First-principles data

Calculations on Ag substituting for Ir (site 1 of 4) in ScTi2Ir9 (P4/mmm) (5.56% Ag) with DFT-r2SCAN yield a lattice parameter a of 3.882 Å, a c of 11.65 Å, an average nearest-neighbor distance at the 12-coordinate dopant site of 2.800 Å and a ΔV/V (per-atom volumes) of 0.746 %.
Calculations on Hf at the Ti position in tetragonal Sn2V5Ti (P-4m2) (sublattice concentration 1/4) with DFT-r2SCAN yield a lattice parameter a of 5.045 Å, a c of 4.911 Å, an average nearest-neighbor distance at the 2-coordinate dopant site of 2.557 Å and a ΔV/V (per-atom volumes) of 1.077 %.